Calculated properties

formula & symmetry & case & theory & remark & result \\
\hline
SiF-covered Co/Si-terminated CoSi(100) & - & surface cell area 1.17 nm² & rev-vdW-DF2 & lies above a mixture of thinner and denser layers in rev-vdW-DF2 & WF at 13.7 per nm² 6.73 eV; Bader net charge per adsorbed species (mean) at 13.7/nm² 0.14 e \\
adlayer of TiCp on Al-terminated γ-TiAl(110) & - & surface cell area 1.83 nm² & rev-vdW-DF2 & at best metastable in rev-vdW-DF2; a forced packing, past saturation & WF at 4.9 per nm² 3.46 eV; Bader net charge per adsorbed species (mean) at 4.9/nm² 0.12 e \\
adsorbed layer of C atoms on Co/Si-terminated CoSi2(110) & - & surface cell area 1.21 nm² & rev-vdW-DF2 & the surface itself rearranges; may be far too high, as forms that rebuild the surface were set aside & WF at 7.4 per nm² 5.02 eV; Bader net charge per adsorbed species (mean) at 7.4/nm² -1.99 e; WF at 8.2 per nm² 5.31 eV; Bader net charge per adsorbed species (mean) at 8.2/nm² -2.13 e \\
Cu & No. 225 & freestanding 0.72 nm (100) film, 4 atomic layers thick, top surface covered by an ordered oxygen overlayer at 7.8 atoms nm⁻² & DFT (r2SCAN) & this method missed its lab check on elements' work functions & (Φ_top + Φ_bottom)/2 4.71 eV \\
Rh(211) with an adlayer of B atoms & - & surface cell area 1.07 nm² & rev-vdW-DF2 & the surface itself rearranges & WF at 16.9 per nm² 5.26 eV; Bader net charge per adsorbed species (mean) at 16.9/nm² 0.15 e; WF at 20.6 per nm² 5.69 eV; Bader net charge per adsorbed species (mean) at 20.6/nm² 0.13 e; WF at 22.5 per nm² 5.85 eV; Bader net charge per adsorbed species (mean) at 22.5/nm² 0.10 e \\
coherently strained Mo on Rh(100) & - & film thickness 1 ML & r²SCAN+rVV10 & - & Φ 5.05 eV; closest film–substrate contact to Rh, first film layer 2.69 Å; atoms-in-molecules (AIM) charge per atom of the first layer 0.32 e; magnitude of the Hirshfeld spin moment per top-layer atom 0.00 μB; surface d-band center vs. EF, top layer -0.24 eV \\
a rearranged form of bare C54-TiSi2(001), after adsorbing 0.6 H per nm² & - & 1.57 nm² cell & rev-vdW-DF2//r²SCAN+rVV10 & - & Φ 4.53 eV; work-function difference, modified minus unmodified surface -0.06 eV \\
an adlayer of atomic H on Ni/Si-terminated NiSi(010) (axes b < a < c) & - & 1.16 nm² cell & rev-vdW-DF2 & - & WF at 0.9 per nm² 5.01 eV; Bader net charge per adsorbed species (mean) at 0.9/nm² -0.63 e; WF at 3.5 per nm² 4.99 eV; Bader net charge per adsorbed species (mean) at 3.5/nm² -0.63 e; WF at 6.9 per nm² 5.05 eV; Bader net charge per adsorbed species (mean) at 6.9/nm² -0.62 e \\
PtSi & No. 62 & freestanding [100]-oriented nanowire, 0.74 nm in diameter,, 16 atoms per unit cell, composition Pt8Si8 & DFT (r2SCAN) & this method missed its lab check on elements' work functions; partly reconstructed from the ideal cut; counted from a Fermi level inside its gap & work function Φ 4.82 eV \\
an adlayer of C2H4 on Si-terminated MnP-type RhSi(011) (axes b < a < c) & - & 1.58 nm² cell & rev-vdW-DF2 & - & WF at 0.6 per nm² 4.72 eV; Bader net charge per adsorbed species (mean) at 0.6/nm² -1.17 e; WF at 4.4 per nm² 4.19 eV; Bader net charge per adsorbed species (mean) at 4.4/nm² -0.77 e; WF at 5.1 per nm² 4.14 eV; Bader net charge per adsorbed species (mean) at 5.1/nm² -0.77 e \\
adlayer of cod molecules on the (111) surface of platinum & - & 1.69 nm² cell, cod: 1,5-cyclooctadiene & rev-vdW-DF2 & - & WF at 3.0 per nm² 4.54 eV; Bader net charge per adsorbed species (mean) at 3.0/nm² 0.01 e \\
N/Mo(110) with 14.3 N atoms nm⁻² adsorbed on the originally clean surface & - & 0.84 nm² surface cell & r²SCAN+rVV10 & a rebuilt layer, which a real surface needn't reach; this method missed its lab check on level shifts & Φ 4.80 eV; work-function difference, modified minus unmodified surface 0.14 eV \\
Ru & No. 194 & freestanding 1.71 nm (0001) film, number of atomic layers N = 8 & DFT (r2SCAN) & this method missed its lab check on elements' work functions & work function Φ 4.99 eV \\
an adlayer of OH on Co(0001) & - & 0.85 nm² cell & rev-vdW-DF2 & - & WF at 1.2 per nm² 4.67 eV; Bader net charge per adsorbed species (mean) at 1.2/nm² -0.57 e; WF at 4.7 per nm² 3.30 eV; Bader net charge per adsorbed species (mean) at 4.7/nm² -0.60 e; WF at 7.1 per nm² 3.27 eV; Bader net charge per adsorbed species (mean) at 7.1/nm² -0.59 e \\
Ni(111) with an adlayer of H atoms & - & surface cell area 0.85 nm² & rev-vdW-DF2 & - & WF at 16.5 per nm² 5.32 eV; Bader net charge per adsorbed species (mean) at 16.5/nm² -0.21 e; WF at 18.9 per nm² 5.27 eV; Bader net charge per adsorbed species (mean) at 18.9/nm² -0.20 e; WF at 23.6 per nm² 5.27 eV; Bader net charge per adsorbed species (mean) at 23.6/nm² -0.20 e \\
PtAl & P213 & free-standing 0.84 nm thick (111) film, 12 atomic layers, unlike faces with the top one Pt-terminated and cut 0.87 Å above the next Al layer & PBEsol on rescaled r²SCAN geometries & this method missed its lab check on elements' work functions & (Φ_top + Φ_bottom)/2 4.72 eV \\
pseudomorphic Mo on bare TaC(100) & - & 3 monolayers & r²SCAN+rVV10 & - & Φ 3.88 eV; closest film–substrate contact to C, first film layer 2.08 Å; atoms-in-molecules (AIM) charge per atom of the first layer 0.17 e; magnitude of the Hirshfeld spin moment per top-layer atom 1.11 μB; surface d-band center vs. EF, top layer -0.15 eV \\
W & No. 229 & freestanding [110]-oriented nanowire, 1.28 nm in diameter,, 36 atoms/cell & DFT (r2SCAN) & this method missed its lab check on elements' work functions; magnetic here, unlike the bulk, perhaps spuriously & work function Φ 4.23 eV \\
Ag & Fm-3m & free-standing 0.48 nm diameter [110] nanowire, 3 atoms per repeat & DFT (r2SCAN) & this method missed its lab check on elements' work functions & work function Φ 4.44 eV \\
Al & Fm-3m & free-standing 0.75 nm diameter [111] nanowire, 19 atoms per repeat & DFT (r2SCAN) & this method missed its lab check on elements' work functions & work function Φ 4.16 eV \\
adlayer of hfac on Ir(111) & - & 1.61 nm² cell, hfac: hexafluoroacetylacetonate & rev-vdW-DF2 & - & WF at 0.6 per nm² 5.95 eV; Bader net charge per adsorbed species (mean) at 0.6/nm² -1.07 e; WF at 1.9 per nm² 6.14 eV; Bader net charge per adsorbed species (mean) at 1.9/nm² -0.80 e; WF at 2.5 per nm² 6.15 eV; Bader net charge per adsorbed species (mean) at 2.5/nm² -0.78 e \\
N,N'-dimethylacetamidinate (Me-amd) adlayer on Al/Rh-terminated RhAl(110) & - & 1.77 nm² cell, Me-amd: N,N'-dimethylacetamidinate & rev-vdW-DF2 & - & WF at 0.6 per nm² 4.28 eV; Bader net charge per adsorbed species (mean) at 0.6/nm² -0.63 e; WF at 1.1 per nm² 3.67 eV; Bader net charge per adsorbed species (mean) at 1.1/nm² -0.73 e; WF at 1.7 per nm² 3.25 eV; Bader net charge per adsorbed species (mean) at 1.7/nm² -0.73 e \\
epitaxial Re film lattice-matched in plane to the bare TiC(100) substrate & - & 3 atomic layers & r²SCAN+rVV10 & - & Φ 4.46 eV; closest film–substrate contact to C, first film layer 1.99 Å; atoms-in-molecules (AIM) charge per atom of the first layer 0.05 e; magnitude of the Hirshfeld spin moment per top-layer atom 0.00 μB; surface d-band center vs. EF, top layer -0.83 eV \\
one K atom on free-standing monolayer 1H-NbS2 with one S vacancy in the upper face & - & where it lands from above, in a periodic sheet of 47 atoms & rev-vdW-DF2 & - & vacuum level on the atom's side minus Fermi level 5.00 eV \\